Simulation summary

crystal  system  functional  remark  ⁹¹Zr quadrupole coupling constant CQ [MHz]
monoclinic ZrO₂  Ir replacing Zr (IrZr), charge -2, spin 1/2, about C1 symmetry, nucleus: Zr with 7 O at 2.03 to 2.29 Å, 3.81 Å from the atom with the most spin  DD-PBE0 on HSE06 geometries  not checked against measurements; this charge is never the stable one  -26.4